Q: What does DFT (r2SCAN) give for K2Mg2AsP (space group P21/m) (2 + 2 superlattice)?
A: The formation energy is -0.83 eV per atom.

Q: What does HISS+SOC give for ordered Mg0.5Zn0.5TlF3 (space group #225)?
A: The Poisson's ratio (Hill average) is 0.303, the longitudinal speed of sound in a polycrystal is 4.194 km/s, the transverse speed of sound in a polycrystal is 2.228 km/s and the elastic Debye temperature is 308.4 K.

Q: What does DFT-PBEsol give for Sr4SbTe2Cl (space group I4/mmm)?
A: The hole mass (harmonic mean over directions) is 0.400 m_e, the shear modulus (Hill average) is 19.94 GPa, the Young's modulus (Hill average) is 49.57 GPa, the elastic constant C11 is 84.36 GPa and the elastic constant C12 is 9.97 GPa.

Q: What does DFT (r2SCAN) give for InAl2BN4 (space group #111) (+3% biaxial strain in the (001) plane)?
A: The strain normal to the (001) plane is -3.095 %.

Task: estimate the DSH result for CdMg2Te3 (space group #44).
Answer: calculated band gap 3.25 eV

Task: estimate the DFT (r2SCAN) result for Cd3In2GaSb3S3 (space group #8).
Answer: formation energy -0.48 eV per atom

Q: What does rVV10 give for PtTeF2 (space group #11) (remark: without LO-TO splitting)?
A: The highest zone-center phonon frequency is 355 cm⁻¹.

Q: What does DFT (LDA) give for Sc2N (space group #186)?
A: The lowest optical phonon at the zone centre (negative if imaginary) is 57.03 cm⁻¹.

Q: What does DFT-PBEsol give for RbAgTe (space group #187)?
A: The bulk modulus is 27 GPa.

Task: estimate the DFT (r2SCAN) result for potassium lanthanum sulfide (KLaS2) (space group #166) (+3% uniaxial strain along [1-100], other dimensions held).
Answer: energy relative to the unstrained cell 6.701 meV/atom and uniaxial stress, positive in tension 2.411 GPa

Task: estimate the DFT (r2SCAN) result for YHfGa6 (space group P4/mmm).
Answer: volume 17.9 Å³ per atom

Task: estimate the DFT-PBEsol result for ordered Hg0.5Zn0.5Se0.5S0.5 (space group #9).
Answer: transverse speed of sound in a polycrystal 1.833 km/s and elastic Debye temperature 213.7 K

Q: What does r2SCAN+SOC give for ordered ZnS0.4Se0.2Te0.4 (space group #160) (+1.5% uniaxial strain along [1-100])?
A: The calculated smallest direct gap is 0.542 eV.

Q: What does DFT (r2SCAN) give for ordered K3CuI0.5Br1.5 (space group #5) (on the lattice of K6Au2IBr3)?
A: The calculated smallest direct gap is 2.582 eV.

Task: estimate the DFT-PBEsol result for Pd3Cu (space group #47).
Answer: density of states within about 0.2 eV of the Fermi level 1.511 states/eV per atom, mean Fermi velocity 2.304 10⁵ m/s, shear modulus (Hill average) 52.78 GPa, Young's modulus (Hill average) 145.2 GPa, Drude plasma energy (mean over directions) 5.218 eV and resistivity times mean free path, ρλ (mean over directions) 6.571 10⁻¹⁶ Ω m²

Q: What does DFT-PBEsol give for Y5ScWO12 (space group #1)?
A: The bulk modulus is 155 GPa.

Q: What does DFT-PBEsol give for LaPd2Cd (space group #166)?
A: The bulk modulus is 80 GPa.

Task: estimate the r2SCAN+D3(BJ) result for CaMn2O8 (space group #164).
Answer: calculated smallest direct gap 1.922 eV

Q: What does PET-OMat-S (machine-learned potential) give for VFeSb (space group #194)?
A: The lowest optical phonon at the zone centre (negative if imaginary) is -37.55 cm⁻¹.

Q: What does rVV10 give for PbBr3 (space group #12) (+1.12% shear strain between [100] and [010])?
A: The energy relative to the unstrained cell is 0.141 meV/atom and the shear stress is 0.118 GPa.

Task: estimate the revTPSS result for Zr2N2Te (space group P63/mmc) (at 5 GPa).
Answer: volume 16.1 Å³ per atom

Task: estimate the PET-OMat-S (machine-learned potential) result for Ca2RhAgN (space group #123).
Answer: shear modulus (Hill average) 39.67 GPa, Young's modulus (Hill average) 100.7 GPa, elastic constant C11 113.8 GPa, elastic constant C12 21.08 GPa, elastic constant C13 42.08 GPa and elastic constant C33 285.2 GPa

Task: estimate the OFR2 result for NiCu2 (space group P-3m1).
Answer: calculated band gap 0.00 eV

Task: estimate the DFT (LDA) result for InAl2PAs2 (space group I-4m2) (-3% uniaxial strain along [110], other dimensions held).
Answer: energy relative to the unstrained cell 7.545 meV/atom and uniaxial stress, positive in tension -3.409 GPa